{"compound": "Ti4CN3", "space_group": "R-3m", "method": "r²SCAN", "ρph(300 K) along the most conductive axis [μΩ-cm]": 17.25}